Calculated properties

zinc-blende AlP (F-43m), interstitial Ta / DFT (r2SCAN) / Bader charge of the Ta atom in charge state +3 1.10 e / Bader charge of the Ta atom in charge state +2 0.79 e / Bader charge of the Ta atom in charge state +1 0.45 e / Bader charge of the Ta atom in charge state 0 0.16 e